Q: What does r2SCAN give for CsAgTe (P63/mmc)?
A: The r2SCAN electronic dielectric constant is 6.28.

Q: What does r2SCAN give for RbBaP (Pbcn, no. 60)?
A: The r2SCAN electronic dielectric constant is 6.21.

Q: What does r2SCAN give for CuZn2GaS4 (I-4, no. 82)?
A: The r2SCAN electronic dielectric constant is 6.25.

Task: estimate the r2SCAN result for ZnB4S7 (C2).
Answer: r2SCAN electronic dielectric constant 6.53